Calculated properties

crystal  space group  theory  energy of formation [eV per atom]
Na4MoO5  C2/m  r2SCAN+rVV10  -2.0
monoclinic V2Ni7Si  C2/m, #12  PBE  -0.3
monoclinic YThTeBr5  Pm, #6  rev-vdW-DF2  -1.7
tetragonal WFe4CoAl4  P4/nmm, #129  r2SCAN  -0.2